First-principles data

zincblende Al₀.₇₅Sc₀.₂₅N with 4.17% of the cations replaced by Hf and 4.17% of the anions by C, stress-free, Al₃₄Sc₁₂Hf₂C₂N₄₆ SQS supercell, one configuration / r2SCAN+rVV10 / volume per cation site: 23.12 Å³
Be-substituted polar orthorhombic HfO₂ with Be on 3.12% of cation sites and 1.56% of the O sites vacant to compensate it, (001) film, -2% biaxial strain, Hf₃₁BeO₆₃ SQS cell, homogeneous polarization switching via Pbcm with O crossing the cation planes / r2SCAN+rVV10 / volume per cation site (at the transition state): 31.98 Å³ / computed band gap (at the transition state): 3.86 eV
ZrO₂ + 6.25 at.% In (cation basis), orthorhombic Pbca, antipolar, with 1.56% of O sites empty to balance the dopant charge, lattice-matched to the polar phase's (001) plane under +2% biaxial strain, own minimum-energy orientation, cation disorder from a single Zr₃₀In₂O₆₃ SQS / r2SCAN+rVV10 / volume per cation site: 34.46 Å³ / mean in-plane stress (positive if tensile): 6.6 GPa
polar orthorhombic (Pca21) ZrO2 with Ga on 6.25% of the cation sites and compensating vacancies on 1.56% of the O sites, clamped to the polar phase's (001) plane at +1% biaxial strain, in its own lowest orientation, one quasi-random Zr30Ga2O63 cell / r2SCAN+rVV10 / volume per cation site: 34.06 Å³ / mean in-plane stress (positive if tensile): 2.4 GPa
Y,Ta co-doped antipolar orthorhombic Pbca Hf₀.₅Zr₀.₅O₂ with 6.25% Y and 6.25% Ta on the cation sites, lattice-matched to the polar phase's (001) plane under -2% biaxial strain, own minimum-energy orientation, cation disorder from a single Hf₁₄Zr₁₄Y₂Ta₂O₆₄ SQS / r2SCAN+rVV10 / volume per cation site: 33.45 Å³ / mean in-plane stress (positive if tensile): 0.3 GPa
cation-codoped polar orthorhombic HfO₂ containing Y (12.5% of cation sites) and W (6.25% of cation sites), stress-free, one Hf₂₆Y₄W₂O₆₄ SQS, homogeneous ferroelectric reversal, oxygen shifting across the cation planes via the Pbcm phase / r2SCAN+rVV10 / volume per cation site (at the transition state): 32.86 Å³ / computed band gap (at the transition state): 2.47 eV
Mg and Zr co-doped wurtzite GaN (8.33% and 8.33% of cation sites, respectively), (0001) thin film, in-plane biaxial strain 0%, one Ga₄₀Mg₄Zr₄N₄₈ quasirandom supercell, homogeneous ferroelectric switching along the path through the planar h-BN-like configuration / r2SCAN+rVV10 / volume per cation site (at the transition state): 22.50 Å³ / c/a ratio (at the transition state): 1.539 / computed band gap (at the transition state): 2.07 eV
polar orthorhombic (Pca21) Hf0.5Zr0.5O2 with Y on 6.25% of the cation sites and H on 3.12% of the anion sites, stress-free, one quasi-random Hf15Zr15Y2O62H2 cell, lowest unconstrained path found for polarization reversal in 32 formula units / r2SCAN+rVV10 / volume per cation site (at the transition state): 33.50 Å³ / computed band gap (at the transition state): 4.51 eV
cation-codoped polar orthorhombic ZrO₂ containing Si (3.12% of cation sites) and Ti (3.12% of cation sites), at zero stress, one Zr₃₀SiTiO₆₄ SQS realization, spatially uniform switching, roles of polar and spacer layers exchanged / r2SCAN+rVV10 (remark: the polar phase is strongly distorted) / volume per cation site (at the transition state): 33.84 Å³ / computed band gap (at the transition state): 3.70 eV
cation-codoped polar orthorhombic ZrO₂ containing Si (3.12% of cation sites) and Ce (3.12% of cation sites), zero stress, one Zr₃₀SiCeO₆₄ SQS supercell, best unconstrained minimum-energy path found for switching 32 f.u. / r2SCAN+rVV10 / volume per cation site (at the transition state): 34.14 Å³ / computed band gap (at the transition state): 2.40 eV
polar orthorhombic (Pca21) HfO2 with Al on 12.5% of the cation sites and W on 6.25% of the cation sites, stress-free, one quasi-random Hf26Al4W2O64 cell, uniform polarization reversal with oxygen crossing the cation planes, through Pbcm / r2SCAN+rVV10 / volume per cation site (at the transition state): 31.56 Å³ / computed band gap (at the transition state): 2.24 eV
polar orthorhombic (Pca21) ZrO2 with N on 3.12% of the anion sites and H on 3.12% of the anion sites, stress-free, Zr32O60N2H2 cell, uniform polarization reversal through the tetragonal structure / r2SCAN+rVV10 / volume per cation site (at the transition state): 33.93 Å³ / computed band gap (at the transition state): 4.05 eV
Sr-substituted polar orthorhombic Hf₀.₅Zr₀.₅O₂ with Sr on 3.12% of cation sites and 1.56% of the O sites vacant to compensate it, biaxially strained (0%) (001) film, single Zr₁₆Hf₁₅SrO₆₃ SQS, coherent polarization reversal through the tetragonal structure / r2SCAN+rVV10 / volume per cation site (at the transition state): 33.81 Å³ / computed band gap (at the transition state): 4.25 eV
wurtzite GaN with Be on 8.33% of the cation sites and Sn on 8.33% of the cation sites, stress-free, one quasi-random Ga40Be4Sn4N48 cell, lowest unconstrained path found for polarization reversal in 48 formula units / r2SCAN+rVV10 / volume per cation site (at the transition state): 23.12 Å³ / c/a ratio (at the transition state): 1.641 / computed band gap (at the transition state): 1.81 eV
cation-codoped polar orthorhombic ZrO₂ containing Sr (3.12% of cation sites) and Mo (3.12% of cation sites), zero stress, one Zr₃₀SrMoO₆₄ SQS supercell, best unconstrained minimum-energy path found for switching 32 f.u. / r2SCAN+rVV10 / volume per cation site (at the transition state): 34.44 Å³ / computed band gap (at the transition state): 2.60 eV
Hf₀.₅Zr₀.₅O₂:Sc,H (antipolar Pbca, Sc = 3.12% of cations, H = 1.56% of anions), stress-free, Zr₁₆Hf₁₅ScO₆₃H SQS supercell, one configuration / r2SCAN+rVV10 / volume per cation site: 33.24 Å³